Crystal; Case; Functional; Remark; Vibrational zero-point energy [eV]
gaseous VPhCl3⁺; singlet, cation of: trichloro(phenyl)vanadium; ωB97X-D3(BJ); -; 2.614
gaseous VH(NHMe)3⁻; triplet, anion of: hydridotris(methylamido)vanadium; ωB97X-D3(BJ); -; 4.456
gaseous VHEt3⁻; triplet, anion of: triethylhydridovanadium; ωB97X-D3(BJ); -; 5.293
gaseous Cr(CO)4(OH2)⁺; quartet, cation of: aquatetracarbonylchromium; ωB97X-D3(BJ); a ground state's spin is unsure; 1.515
gaseous Hf(NHMe)(NMe2)3⁺; doublet, cation of: tris(dimethylamido)(methylamido)hafnium; ωB97X-D3(BJ); -; 8.149
gaseous SeCl(OSiMe3)⁻; doublet, anion of: chloro(trimethylsiloxo)selenium; ωB97X-D3(BJ); -; 3.147
gaseous MgCp(SiH3)⁺; doublet, cation of: (cyclopentadienyl)(silyl)magnesium; ωB97X-D3(BJ); -; 2.937
gaseous TiH(vinyl)3; name: hydridotrivinyltitanium; ωB97X-D3(BJ); -; 3.578
gaseous SbCl2(OiPr)⁻; doublet, anion of: dichloro(isopropoxo)antimony; ωB97X-D3(BJ); -; 2.712
gaseous Mg(SiMe3)Cl⁺; doublet, cation of: chloro(trimethylsilyl)magnesium; ωB97X-D3(BJ); -; 3.056
gaseous MnEt(CO)5⁺; doublet, cation of: pentacarbonyl(ethyl)manganese; ωB97X-D3(BJ); -; 2.899
gaseous CoCp(CO)(NMe3)⁻; doublet, in loosely held pieces, anion of: carbonyl(cyclopentadienyl)(trimethylamine)cobalt; ωB97X-D3(BJ); -; 5.766
gaseous V(NCO)4⁺; singlet, cation of: tetrakis(isocyanato)vanadium; ωB97X-D3(BJ); -; 1.496
gaseous Ti(NEt2)4⁻; doublet, anion of: tetrakis(diethylamido)titanium; ωB97X-D3(BJ); -; 15.068
gaseous Hf(NMe2)3(SMe)⁻; doublet, anion of: tris(dimethylamido)(methanethiolato)hafnium; ωB97X-D3(BJ); the ion is at best metastable; 7.642
gaseous Cu(MeCp)2⁻; singlet, anion of: bis(methylcyclopentadienyl)copper; ωB97X-D3(BJ); -; 5.969